Calculated properties

isolated neutral Lu–Pb diatomic system, lowest state found, E(AB) − E(A) − E(B) by scalar-relativistic Hartree-Fock (remark: not checked against measurements) -> interaction energy (1 Å apart) 333.9 eV, interaction energy (1.1 Å apart) 215.9 eV
isolated neutral Lu–Hg diatomic system, lowest state found, E(AB) − E(A) − E(B) by scalar-relativistic CCSD(T) (remark: not checked against measurements) -> interaction energy (2.6 Å apart) 0.058 eV, interaction energy (2.8 Å apart) -0.210 eV
isolated neutral Lu–Ta diatomic system, lowest state found, E(AB) − E(A) − E(B) by scalar-relativistic Hartree-Fock (remark: not checked against measurements; lacks spin-orbit coupling, which matters here) -> interaction energy (1.8 Å apart) 8.082 eV, interaction energy (2 Å apart) 3.361 eV, interaction energy (2.2 Å apart) 0.945 eV
an isolated pair of neutral Os and Tl atoms, lowest electronic state found, relative to the separate atoms by scalar-relativistic r2SCAN (remark: not checked against measurements; lacks spin-orbit coupling, which matters here) -> interaction energy (2 Å apart) 2.770 eV, interaction energy (2.2 Å apart) -0.591 eV, interaction energy (2.4 Å apart) -1.992 eV
isolated neutral Ta–Hg diatomic system, lowest state found, E(AB) − E(A) − E(B) by scalar-relativistic PBE0 (remark: not checked against measurements) -> interaction energy (0.45 Å apart) 7696.8 eV, interaction energy (0.5 Å apart) 5394.9 eV, interaction energy (0.6 Å apart) 2748.0 eV, interaction energy (0.7 Å apart) 1515.9 eV, interaction energy (0.8 Å apart) 874.3 eV, interaction energy (0.9 Å apart) 521.4 eV